We ran MACE-MPA-0 (machine-learned potential) on NbTi2CN2 in P-3m1 (-3% biaxial strain in the (0001) plane) and found that its average volume per atom is 9.8 Å³ per atom. We ran GGA-PBE on Cd2Mg2Se3Te in P3m1 and found that its orientationally averaged effective hole mass (harmonic average) is 0.419 mₑ. We ran GGA-PBE on ordered Sb0.5P1.5In in P-6m2 (on the lattice of SbIn2As3) and found that its average nearest-neighbour interatomic distance is 2.900 Å and its average distance from the P site to its 6 nearest neighbors is 2.916 Å. We ran GGA-PBE on NbTaCN in Pmm2 and found that its heat of formation is -0.73 eV/atom. When ordered In0.5Al0.5N in P4/mmm is calculated with GGA-PBEsol, the heat of formation is -0.36 eV/atom. When Hf4C3N in Pm-3m is calculated with GGA-PBEsol, the average volume per atom is 12.1 Å³ per atom. We ran GGA-PBEsol on TaHf5N6 in P2/m and found that its average volume per atom is 11.2 Å³ per atom. We ran r²SCAN on Pt3TiSSe7 in Pm (at 1 GPa) and found that its electronic DOS in a window of about ±0.4 eV centered on the Fermi energy is 0.186 states/eV per atom. We ran PW91 on NiCoMn2 in Pmmm (at 4 GPa) and found that its electronic DOS in a window of about ±0.4 eV centered on the Fermi energy is 1.264 states/eV per atom and its maximum site-projected spin moment is 2.304 Bohr magnetons. When LuYO3 in P3m1 is calculated with WC, the theoretical min. direct gap is 4.295 eV. We ran r²SCAN on Cs2LiLaF6 in Fm-3m and found that its mass per unit volume is 4.827 g/cm3, its average nearest-neighbour interatomic distance is 2.380 Å, its lattice constant a is 8.977 Å and its average distance from the F site to its 2 nearest neighbors is 2.244 Å. In experiments on unstrained TiO2 (anatase, I41/amd), the hole mass is 0.8 m_e (298 K). We ran GGA-PBEsol on rutile titanium dioxide in P42/mnm (+1.5% shear strain between [100] and [001]) and found that its orientationally averaged effective hole mass (harmonic average) is 2.952 mₑ, its strain energy is 0.873 meV atom⁻¹ and its stress in shear is 1.795 GPa.